Simulation summary

Crystal & Space group & System & Theory & Remark & Result & measured \\
\hline
hexagonal Ca$_3$AuAl$_3$Si$_2$ & #189 & - & MACE-MPA-0 (machine-learned potential) & - & bulk modulus 74 GPa & - \\
orthorhombic HfZr$_4$ & #71 & (010) in-plane biaxial strain of -1% & HSE06 hybrid DFT & - & lowest optical phonon at the zone centre (negative if imaginary) 56.38 cm⁻¹ & - \\
tetragonal LaAg$_4$ & #139 & - & DFT (PBEsol) & - & formation energy -0.17 eV per atom & - \\
trigonal LiInTe$_2$ & #164 & - & PBE0+SOC & - & computed band gap 1.23 eV & LiInTe2 (tetragonal, I-42d): band gap 1.5 eV (direct) \\
tetragonal SrBaSi & #131 & - & SevenNet-0 (machine-learned potential) & - & shear modulus (Hill average) 6.36 GPa; Young's modulus (Hill average) 17.56 GPa; elastic constant C11 33.58 GPa; elastic constant C12 26.17 GPa; elastic constant C13 13.17 GPa; elastic constant C33 46.07 GPa & - \\
monoclinic Ba$_2$Fe$_2$Rh$_2$As$_3$P & #5 & - & r2SCAN meta-GGA & - & lowest optical phonon at the zone centre (negative if imaginary) 75.22 cm⁻¹ & - \\
rhombohedral Rb$_4$SSe & #166 & - & DFT (PBEsol) & without LO-TO splitting & highest zone-center phonon 162 cm⁻¹ & - \\
tetragonal TiTa$_2$N & #129 & - & DFT (PBEsol) & - & lowest optical phonon at the zone centre (negative if imaginary) 70.93 cm⁻¹; resistivity from phonons at 300 K (in the basal plane) 22.19 μΩ cm; resistivity from phonons at 300 K (along c) 75.07 μΩ cm; electron-phonon coupling constant λ 0.508; electrons' mean free path at 300 K 4.504 nm & - \\
rhombohedral Ga$_2$NAs & #160 & under 12 GPa pressure & WC & - & density of states within about 0.2 eV of the Fermi level 0.130 states/eV per atom & - \\
orthorhombic GaB$_2$P$_3$ & #44 & - & MS-PBEl & - & volume 14.2 Å³ per atom & - \\
rhombohedral KFeF$_6$ & #166 & - & B3LYP & - & bulk modulus 15 GPa & - \\
TiNbW2N4 & Amm2 & - & SG4 & - & volume 10.0 Å³ per atom & - \\
BiAcRb2S4 & P2/m & at 2 GPa & r²SCAN+SOC & - & volume 29.6 Å³ per atom & - \\
monoclinic Zn$_3$PCl$_2$I & #6 & - & PBEsol+D3(BJ) & doubtful: it includes the strain energy of another functional's geometry & formation energy -0.71 eV per atom & - \\
hexagonal ZrNi$_6$Si$_4$ & #187 & - & HSE06 hybrid DFT & - & lowest optical phonon at the zone centre (negative if imaginary) 123.7 cm⁻¹ & - \\
tetragonal CoIrNi$_2$Cu$_8$ & #139 & - & optPBE-vdW & doubtful & spin polarisation near the Fermi level -22.77 % & - \\
trigonal GaBAsSb & #156 & - & r2SCAN meta-GGA & - & formation energy 0.15 eV per atom & - \\
rhombohedral Sr$_2$SbBr & #166 & - & r2SCAN meta-GGA & - & computed band gap 1.41 eV & - \\
tetragonal Mg$_4$Mn$_4$Si$_3$Ge & #107 & +1% uniaxial strain parallel to [110] & DFT (PBEsol) & not the ground state & lowest optical phonon at the zone centre (negative if imaginary) 112.3 cm⁻¹ & - \\
YRh2Ga2C & Fmmm & - & OFR2 & - & density of states within about 0.4 eV of the Fermi level 0.600 states/eV per atom & - \\
tetragonal Rb$_2$NbSeCl$_5$ & #107 & - & HLE16 & doubtful & electron effective mass 3.83 electron masses & - \\
tetragonal Bi$_2$O$_2$Te & #139 & +1.6% equibiaxial strain in (110), other strain components zero & HSE06 hybrid DFT & - & computed band gap 0.19 eV & - \\
cubic CdNbCu$_4$ & #216 & - & DFT (PBEsol) & - & formation energy 0.10 eV per atom & - \\
Pd3In & Pm-3m & - & DFT (PBEsol) & - & volume 15.6 Å³ per atom & - \\